Calculated properties

amorphous indium-zinc oxide (5:1 In:Zn), In atom (bonded to 5 O and 1 H; to 6 O without the defect; 1.98 Å from the defect) at an O vacancy holding one H (charge +1; as H on metal; the missing O was bonded to 3 In; nearest metals In at 1.9 Å, In at 2.0 Å, In at 2.1 Å, In at 3.6 Å and In at 3.7 Å) by LAK on r2SCAN geometries (remark: such values missed their lab check, which had only other elements; a learned potential made the glass) => ¹¹⁵In quadrupolar coupling constant C_Q 203 MHz
clean (100)-oriented MgO surface, F atom (bonded to C; F-C 1.32 Å; one of 2 alike) of intact adsorbed hexafluoroacetylacetone (enol), coverage 0.71 per nm² by HSE06 ΔSCF on r2SCAN+rVV10 geometries (remark: its lab check passed, but had no case like this; at best metastable, as a reacted form is lower; a bond of the surface opens) => F 1s binding energy (referenced to the vacuum level of the adsorbate-free surface, calibrated to one measured line) 693.05 eV
reaction Pt(CO)* → Pt* + CO* on Si-terminated PtSi(011) (axes b < a < c) precovered with 5.1 Cl per nm², 1.58 nm² cell by harmonic transition-state theory on r2SCAN+rVV10//rev-vdW-DF2 (remark: the same calculation in rev-vdW-DF2 missed its lab check on clean surfaces' barriers; the surface itself rearranges) => log10(k_f/s⁻¹) at 200 °C -4.1, log10(k_f/s⁻¹) at 300 °C -1.3, log10(k_f/s⁻¹) at 400 °C 0.7, log10(k_rev/s⁻¹) at 300 °C, per site at unit coverages 11.8
SiI3N(C(CH3)(NCH3))(CH3)* → Me-amd* + SiI3* step on NiSi(010) (Ni/Si termination, axes b < a < c), Me-amd: N,N'-dimethylacetamidinate by RPBE//rev-vdW-DF2 (remark: not checked against measurements; a lower, chelated state may have been missed; an adsorbate has partly split; may include a sideways shift of the top layer, which this method favours) => reaction energy relative to isolated adsorbed species, without coadsorbate interactions -1.15 eV
Fe ad-cluster of 5 atoms on Cu(100), unreacted with the surface by r2SCAN+rVV10 (remark: this method missed its lab check) => energy difference between heaped or upright and flat-lying structures (former minus latter) -0.14 eV
gas-phase dissociative electron attachment e⁻ + Zr(allyl)Cl3 → Zr(allyl)Cl2 + Cl⁻ by CCSD(T)//ωB97X-D3(BJ) (remark: not checked against measurements) => reaction threshold energy from thermochemistry at 0 K 0.89 eV
In-Ga-Zn oxide (amorphous, 2:3:1 metal atomic ratio), O atom (bonded to 1 In and 2 Ga; 2.91 Å from the defect) at interstitial H (charge +1; as a hydroxyl; nearest metals Ga at 2.4 Å, Ga at 2.5 Å, Ga at 3.2 Å, Ga at 3.2 Å and In at 3.5 Å) by r2SCAN meta-GGA (remark: not checked against measurements; a learned potential made the glass; includes a lasting rearrangement of the glass; without the cell's charged background, about 0.2 eV higher per unit of positive charge; with the core hole its sign may differ) => initial-state O 1s core-level binding energy shift relative to the O average in the defect-free film -0.44 eV, O 1s binding energy shift in the initial-state approximation, relative to the same atom without the defect 0.17 eV
a bilayer of GaSe-type Ga2SeTe (Se-Ga-Ga-Te from the bottom) on GaSe-type Ga2SeTe (Te-Ga-Ga-Se from the bottom) sliding from AbbA BccB to AbbA CaaC stacking, sites lettered from the bottom, anions in capitals by DFT-LDA (remark: not checked against measurements) => a (fixed at the monolayer value) 3.865 angstrom, change in electrostatic potential difference across the slab (vacuum above minus vacuum below) 39.4 mV, 2D ferroelectric polarization (half the magnitude of the out-of-plane dipole change per area on switching) 0.174 pC/m, sliding activation barrier E_a 19.97 meV per unit cell, areal sliding energy barrier 1.543 meV/Å^2, interlayer shear strength 355 MPa
cubic GaP (gallium phosphide) [#216], Ni_i at the Ga-terminated core of the 30° Shockley partial, Burgers vector 1/6⟨112⟩, line along ⟨110⟩, glide plane (111), core structure: glide set, with its core atoms paired along the line, one defect per 15.4 Å of line by HSE06 on r2SCAN geometries (remark: the same calculation in r2SCAN missed its lab check in Si) => binding energy to the dislocation in charge state 0 (positive = attractive) 0.58 eV
In-Ga-Zn oxide (amorphous, 1:3:6 metal atomic ratio), In atom (neighbours O at 2.06, 2.09, 2.14, 2.16 and 2.33 Å; nearest metal In at 3.23 Å; 7.03 Å from the defect) at an O vacancy holding one H (charge 0; as H on metal; the missing O was bonded to 2 Ga and 1 Zn; nearest metals Ga at 1.7 Å, Zn at 2.0 Å, Ga at 2.3 Å, Zn at 3.2 Å and Ga at 3.3 Å) by r2SCAN meta-GGA (remark: not checked against measurements; a learned potential made the glass; this method's Ga and In couplings were 30 to 70% too small in two measured radicals; the isotropic part lacks core polarization; this form is never the stable one in HSE06) => isotropic part of the ¹¹⁵In hyperfine tensor 78.3 MHz, ¹¹⁵In hyperfine coupling tensor principal component (smallest in magnitude) 75.9 MHz, middle eigenvalue of the In-115 hyperfine matrix (ordered by magnitude) 76.1 MHz, ¹¹⁵In hyperfine coupling tensor principal component (largest in magnitude) 82.8 MHz
W on Ga's site near the interface of amorphous Al2O3 on β-Ga2O3(-201), 7.0 Å into the β-Ga2O3 from interface 1 by r2SCAN meta-GGA (remark: one site in one model; one charge is only metastable) => ε(+1/0) − E_VBM(β-Ga2O3) 3.25 eV
wurtzite gallium nitride, Zn-Ca pair (ZnGa–CaGa), charge -1, spin 1/2, about Cs symmetry, nucleus: Ga with 4 N at 1.92 to 1.94 Å, 1.92 Å from the atom with the most spin, mean of 2 alike by PBEsol on HSE06 geometries (remark: the isotropic part lacks core polarization) => isotropic hf interaction constant a of ⁶⁹Ga -66.8 MHz, b(⁶⁹Ga) (axial hf term, A∥ = a + 2b) 1.99 MHz
P21/c Hf0.25Zr0.75O2 with 3.12% of the cations replaced by Ba, charge-balanced by O vacancies at 1.56% site concentration, stress-free, one quasi-random Zr24Hf7BaO63 cell by DFT-LDA => mean strain-clamped static permittivity, electronic plus ionic 19.3, smallest principal component of the clamped static dielectric tensor 15.9, intermediate principal value of the clamped static dielectric tensor 20.4, largest principal static dielectric constant at fixed strain 21.6
amorphous Ga2O3, O atom (bonded to 3 Ga; 3.04 Å from the defect) at interstitial H (charge -1; as H on metal; nearest metals Ga at 1.6 Å, Ga at 1.8 Å, Ga at 2.8 Å, Ga at 2.8 Å and Ga at 3.0 Å) by r2SCAN meta-GGA (remark: such values missed their lab check; a learned potential made the glass; usually not the lowest form at this charge; includes a lasting rearrangement of the glass) => ¹⁷O QCC (C_Q) 4.91 MHz, quadrupole asymmetry parameter η 0.46
α-alumina, Rh incorporated on the Al sublattice (RhAl), charge +2, spin 1, about C1 symmetry, nucleus: O with 3 Al at 1.91 to 2.08 Å and 1 Rh at 1.94 Å, 1.94 Å from the atom with the most spin by PBEsol on HSE06 geometries => isotropic ¹⁷O hyperfine constant A_iso -1.22 MHz, anisotropic part b of the ¹⁷O hyperfine interaction (A∥ = a_iso + 2b) -4.31 MHz, C_Q(¹⁷O) -3.84 MHz, Voronoi atomic spin population ρ 0.084 electrons
Al [Fm-3m], cleavage through a sheet of Bi on Al sites in the (111) plane, 3.63 Bi per nm² or 1 per 4 primitive cells of the plane, neutral cell, cut between atomic planes 2.30 Å apart, with Bi in the crystal before cleaving by r2SCAN meta-GGA (remark: the guests' form in the crystal is probably only metastable; estimated from the stress that remains) => out-of-plane expansion at the sheet 0.44 angstrom
substitutional Hf on the Ni site in amorphous Ni50Zr50, mean over sites by RPBE on r2SCAN geometries (remark: not checked against measurements; a learned potential made the glass; only 2 sites gave a value) => E_sub (vs. bulk Hf and bulk Ni) 1.84 eV
I* on Al/Sc-terminated Al3Sc(111) bearing 6.0 I* per nm², 1.16 nm² cell by RPBE//rev-vdW-DF2 (remark: the same calculation in rev-vdW-DF2 missed its lab check on clean surfaces) => adsorption energy (negative values indicate binding) -1.38 eV, change in adsorption energy relative to the clean surface (positive = weaker binding) 1.13 eV
hydroxylated bixbyite Y2O3(111), with 3.1 bridging OH per nm², after replacing 0.5 OH per nm² by Br, 1.94 nm² cell by r2SCAN+rVV10 => HOMO level of the slab's upper half relative to vacuum -5.51 eV, CBM of the slab's upper half vs. vacuum -1.36 eV
polar Pca2₁ phase of Hf0.5Zr0.5O2 with 12.5 cat.% Ce, clamped to the polar phase's (001) plane at +2% biaxial strain, in its own lowest orientation, one quasi-random Hf14Zr14Ce4O64 cell by r2SCAN+rVV10 => CN_eff(Ce) 6.7, d_mean(Ce), bond length 2.282 angstrom, CN_eff(Hf) 6.6, d_mean(Hf), bond length 2.143 angstrom, CN_eff(Zr) 6.6, d_mean(Zr), bond length 2.155 angstrom
In-Ga-Zn oxide (amorphous, 10:1:1 metal atomic ratio), O atom (bonded to 3 In; 3.38 Å from the defect) at an O vacancy (charge +2; the missing O was bonded to 4 In; nearest metals In at 2.1 Å, In at 2.4 Å, In at 2.4 Å, In at 2.7 Å and In at 3.6 Å) by r2SCAN meta-GGA (remark: not checked against measurements; a learned potential made the glass; without the cell's charged background, about 0.2 eV higher per unit of positive charge; with the core hole its sign may differ) => initial-state O 1s core-level binding energy shift relative to the O average in the defect-free film 0.20 eV, O 1s binding energy shift in the initial-state approximation, relative to the same atom without the defect 0.04 eV
bare Ru(0001), band of the rock of CH3 bonded to C (mixed with the twist of CH2 bonded to C and Zn; wag of CH2 bonded to C and Zn; the 4th highest in wavenumber of 4 such; 2 modes per cell) at the reacting site before the step ZnEt* → Zn* + Et* (earlier: ZnEt2 dissociates at its bond to Et), 1.0 nm² cell by DFT (PBEsol) (remark: not checked against measurements) => IR intensity per cell from the dynamic dipole normal to the surface 1.4 km/mol
Ge on Si's site near the interface of SiO2 on Si0.75Ge0.25(001) strained to Si, 2.2 Å into the amorphous SiO2 from interface 1, at a site bonded to 4 O by HISS (remark: one site in one model; shallow levels aren't counted) => lowest-energy charge state over the entire Si0.75Ge0.25 bandgap 0.00 e
amorphous InGaZnO4 with 6.9 OH per nm², gain peak (mostly the bend of OH bonded to Si) in the infrared difference spectrum (after less before, reacting groups only, field normal to the surface, 20 cm-1 line width) of the step O-Si(SiCl3)Cl2* + H2O → O-Si(SiCl3)Cl(OH)* + HCl (earlier: Si2Cl6 binds at O-H and loses Cl as HCl; SiCl3 = trichlorosilyl), 1.2 nm² cell by r2SCAN+rVV10 (remark: not checked against measurements; one small patch, and a learned potential made the glass; the product may have lower forms) => IR intensity gained per cell (single-line equivalent at equal height) 41 km/mol